Computed values

## monoclinic HfO2 [P21/c], W on Hf's site
DFT-HSE06 results
closest tungsten–oxygen distance, charge state -1: 2.04 Å
off-center distance of the W dopant, charge state -1: 0.11 Å
closest tungsten–oxygen distance, charge state -2: 2.03 Å
off-center distance of the W dopant, charge state -2: 0.47 Å